Simulation summary

formula, space group, case, measured, method, remark, result
Cu₂CdSnS₂Se₂, #5, +1.5% (001) biaxial strain, -, r²SCAN, doubtful: the gap is so narrow that the bands may be crossed or inverted, calculated energy band gap 0.04 eV
β-Ga2O3, C2/m, at 10 GPa, "Ga2O3 (C2/m): a = 4.982, c = 13.433 Å (298 K, on the paper's own axes); Ga2O3 (β, C2/m) at ambient pressure: density 5.9 g/cm³", r²SCAN, -, a-axis lattice constant 11.99 Å; b 3.004 Å; c-axis length 5.755 Å; density 6.187 g/cc; mean nearest-neighbour distance 1.843 Å; shortest Ga–X distance (X in the first shell) 1.819 Å
MgCu4S3Te2, R3m, -, -, MACE-MPA-0 (machine-learned potential), -, volume 21.9 A^3/atom
MgCu₂In₂S₅, #8, "biaxially strained by +4.5% in the (010) plane, cell otherwise fixed", -, HSE03, -, calculated Eg^dir 0.829 eV; energy relative to the unstrained structure 35.69 meV per atom; average in-plane stress (tensile positive) 4.980 GPa
Hf₂TiRh, #123, -, -, r²SCAN-L, -, volume 18.4 A^3/atom
HfVInN, #164, in the unit cell of HfTiInN, -, r²SCAN, -, "phonon-limited basal-plane resistivity at 300 K 50.98 μΩ cm; ρc (phonon-limited, 300 K) 187.7 μΩ cm; electron-phonon interaction constant lambda 0.628; electron mean free path at 300 K 3.931 nm"
AuBiO₄, #82, -, -, MACE-MPA-0 (machine-learned potential), doubtful: it relaxed to a cell whose proportions differ from the given one's by over 8%, E_form -0.48 eV/atom
PbSi4C, Imm2, "-3.6% uniaxial strain along [010], other dimensions held", -, PBEsol, without LO-TO splitting, maximum zone-center phonon frequency (no LO-TO splitting) 651 cm⁻¹
Sc₆Sn₂C, #225, -, -, SevenNet-0 (machine-learned potential), -, E_form -0.70 eV/atom
KAlPH, #186, -, -, r²SCAN, -, conduction-band effective mass 0.42 mₑ
Rb3LuCl6, R-3, -, -, r²SCAN+D3(BJ)-ATM, -, volume 33.8 A^3/atom
V6ZnSb, Pm-3, -, -, optB86b-vdW, doubtful: it includes the strain energy of another functional's geometry, E_form -0.04 eV/atom
Na₂ThBr₂I₄, #12, -, -, r²SCAN, -, lowest zone-centre optic mode frequency (negative when imaginary) 24.14 cm⁻¹; average ε∞ 3.058; long-wavelength refractive index n∞ averaged over polarisation directions 1.749
BaGe2Te3, P-3m1, -, -, HSE06, -, calculated Eg^dir 1.597 eV
Cd5HgZn2Te8, P3m1, -, -, PET-OMAD-S (machine-learned potential), -, compression modulus 42 GPa
IrPt2Pd, P4/mmm, on the lattice of CoPt2Pd, -, HSE06, -, calculated energy band gap 0.00 eV